Crystal; Symmetry; Method; Result
Ba5Mg4Zn4; I4/m; r2SCAN; "rigidity modulus 12.7 GPa; modulus of elasticity in tension 32.3 GPa; Poisson's ratio (μ) 0.27; ρ_calc 4.11 g/cm3; bulk modulus B 23.2 GPa; universal anisotropy index A^U 0.30"
CaNi2Sn; P63/mmc; r2SCAN; resistivity–mean free path product along the worst axis 29.2 ×10⁻¹⁶ Ω m²